Computed values

When a surface Ru atom (bonded to 6 Al and 4 Ru, and to 2 F of the adsorbate; 0.1 Å above the adsorbate-free surface's top heavy atom) beside reacted CF3 (split into CF (on Ru) and 2 × F (on Al and Ru)) on pristine RuAl(110) (surface coverage 1.00 nm⁻²) is calculated with PBEsol ΔSCF on r2SCAN+rVV10 geometries (remark: its lab check passed, but had no case like this; other products may be lower), the Ru 3d5/2 CLS relative to the substrate component is -0.09 eV.